First-principles data

We ran HSE06-D3(BJ)//r2SCAN+rVV10 on MoO2Cl2 adsorbed on a full inhibitor layer of butyltrihydroxysilane (bound by Si(nBu)(OH)3 + H* → SiC4H11O2* + H2O; 2.8 per nm²) on amorphous SiO2 film surface with an areal OH density of 4.1/nm² (A = 1.45 nm² per cell) (remark: not checked against measurements; one patch of a glass that a learned potential made; the slab has a lower form) and found that its ΔE_ads for the molecularly adsorbed state (negative = stable) is -0.99 eV.
We ran optB88-vdW//r2SCAN+rVV10 on RuO4 adsorbed on a full inhibitor layer of methanesulfonic acid (bound by MeSO3H → CH3SO3* + ½ H2; 5.7 per nm²) on Ru(0001) (clean surface) (A = 1.57 nm² per cell) (remark: not checked against measurements; the adsorbed precursor is ionized, so this holds only at about one per cell) and found that its ΔE_ads for the molecularly adsorbed state (negative = stable) is -1.64 eV.
We ran optB88-vdW//r2SCAN+rVV10 on H2O adsorbed on a full inhibitor layer of 2,2,6,6-tetramethyl-3,5-heptanedione (enol) (bound by Hthd → C11H19O2* + ½ H2; 1.3 per nm²) on W(110) (clean surface) (A = 1.48 nm² per cell) (remark: r2SCAN+rVV10 missed its lab check on layers' densities and losses) and found that its ΔE_ads for the molecularly adsorbed state (negative = stable) is -0.57 eV.
We ran optB88-vdW//r2SCAN+rVV10 on MoO2Cl2 adsorbed on a full inhibitor layer of aniline (bound by aniline → C6H6N* + ½ H2; 4.5 per nm²) on clean TiN(100) (A = 1.78 nm² per cell) (remark: not checked against measurements; it binds more strongly between the inhibitors; its electronic state is in doubt) and found that its ΔE_ads for the molecularly adsorbed state (negative = stable) is -0.48 eV.
When 1-hexyne adsorbed on Cu(111) (clean surface) (A = 0.88 nm² per cell) is calculated with r2SCAN+rVV10, the ΔE_ads for the molecularly adsorbed state (negative = stable) is -2.04 eV.
When RuO4 adsorbed on a full inhibitor layer of methanesulfonic acid (bound by MeSO3H + NH2* → CH3SO3* + NH3; 3.4 per nm²), less one molecule per cell, on amorphous Si3N4 with 4.3 NH2 and 4.3 NH per nm² (1.16 nm² cell) is calculated with rev-vdW-DF2//r2SCAN+rVV10 (remark: not checked against measurements; one patch of a glass that a learned potential made; the slab has a lower form), the ΔE_ads for the molecularly adsorbed state (negative = stable) is -0.58 eV.
When Si3H8 adsorbed on amorphous Al2O3 film surface with an areal OH density of 7.2/nm² (A = 1.11 nm² per cell) is calculated with rev-vdW-DF2//r2SCAN+rVV10 (remark: not checked against measurements; includes a surface proton's move; one patch of a glass that a learned potential made; the slab has a lower form), the ΔE_ads for the molecularly adsorbed state (negative = stable) is -0.73 eV.
When FC6H4NH2 adsorbed on Mo(110) (clean surface) (A = 1.12 nm² per cell) is calculated with rev-vdW-DF2//r2SCAN+rVV10 (remark: this method missed its lab check on desorption), the ΔE_ads for the molecularly adsorbed state (negative = stable) is -2.98 eV.